Computed values

According to GGA-PBEsol, the (1 1 1) facet of L12 NbRh3 (11.1 Å thin film) has an E_surf of 2.69 J/m^2.
At the GGA-PBEsol level, the (001) surface of MgIrGe in P4/nmm (12.3 Å film) shows an E_surf of 0.88 J/m^2.
According to GGA-PBEsol, the (110) surface of Rb2CoO3 in Cmce (7.8 Å film) (remark: not the ground state) has an E_surf of 0.33 J/m^2.
At the HSE level, the (0 0 1) facet of ZrRh8Sb2 in Immm (12.1 Å thin film) (remark: doubtful: it includes the strain energy of another functional's geometry) shows an E_surf of 1.90 J/m^2.
According to SCAN+rVV10, the (1 1 0) facet of NaCl-type RaO (16.0 Å thin film) (remark: doubtful: it includes the strain energy of another functional's geometry) has an E_surf of 0.77 J/m^2.
According to vdW-DF3-opt2, the (0 1 0) facet of Y3Cu4Zn2 in C2/m (4.3 Å thin film) (remark: doubtful: it includes the strain energy of another functional's geometry) has an E_surf of 1.40 J/m^2.
According to GGA-PBEsol, the (1 1 0) facet of Pt2Pd3Cu in P4/mmm (7.8 Å thin film) has an E_surf of 2.01 J/m^2.
According to HSE, the (11-20) facet of CoNiCu2 in R-3m (4.9 Å thin film) (remark: doubtful: it includes the strain energy of another functional's geometry) has an E_surf of 1.74 J/m^2.
According to r²SCAN, the (11-20) surface of Pd2AgCuIn in R3m (8.7 Å film) (remark: doubtful: the cells may differ in a second way, such as a distortion that only some of them made, so their differences needn't come from the stated change) has an E_surf of 0.63 J/m^2.
According to r2SCAN+SOC, the (1 0 0) facet of LaZn4 in Cmcm (6.2 Å thin film) (remark: doubtful: it includes the strain energy of another functional's geometry) has an E_surf of 1.12 J/m^2.
At the DFT-LDA level, the (1 0 0) facet of SrZnO2 in Pnma (11.6 Å thin film) (remark: doubtful: it includes the strain energy of another functional's geometry) shows an E_surf of 1.47 J/m^2.
According to r2SCAN+rVV10, the (1 0 0) facet of BaLaSi2 in Cmcm (11.4 Å thin film) (remark: doubtful: it includes the strain energy of another functional's geometry) has an E_surf of 1.10 J/m^2.
According to r²SCAN, the (11-20) facet of In3Ga2P2Sb3 in R3m (6.5 Å thin film) has an E_surf of 0.48 J/m^2.
According to MEAM (force field), the (1 0 0) facet of MnFe2Ni3 in C2/m (7.4 Å thin film) has an E_surf of 2.09 J/m^2.
At the GGA-PBEsol level, the (1 0 0) facet of LaTaGe in P4/nmm (4.0 Å thin film) shows an E_surf of 1.64 J/m^2.
According to r²SCAN, the (1 1 0) facet of Co2ZnGe in P4/mmm (4.0 Å thin film) has an E_surf of 1.24 J/m^2.
According to HISS, the (1 0 0) facet of CaAg2SiSe4 in I222 (10.6 Å thin film) (remark: doubtful: it includes the strain energy of another functional's geometry) has an E_surf of 0.25 J/m^2.
At the DFT-LDA level, the (1 0 0) facet of Mg8Bi in I4/mmm (4.9 Å thin film) (remark: doubtful: it includes the strain energy of another functional's geometry) shows an E_surf of 0.81 J/m^2.
According to GGA-PBEsol, the (1 1 0) facet of TaW2Mo4 in I4mm (6.7 Å thin film) has an E_surf of 3.36 J/m^2.
According to r2SCAN+SOC, the (11-20) facet of LaPdP in P63/mmc (8.5 Å thin film) (remark: doubtful: it includes the strain energy of another functional's geometry) has an E_surf of 1.29 J/m^2.
According to r2SCAN+rVV10, the (11-20) facet of Ru4RhNi in P3m1 (5.3 Å thin film) (remark: doubtful: it includes the strain energy of another functional's geometry) has an E_surf of 3.50 J/m^2.
At the BEEF-vdW level, the (110) surface of TaRu2In in Fm-3m (8.9 Å film) shows an E_surf of 2.12 J/m^2.
According to GGA-PBEsol, the (010) surface of LiLa2O3H in Immm (7.5 Å film) has an E_surf of 0.97 J/m^2.
According to EAM (force field), the (110) surface of Fe3Pt2Ni in P4/mmm (7.5 Å film) has an E_surf of 2.40 J/m^2.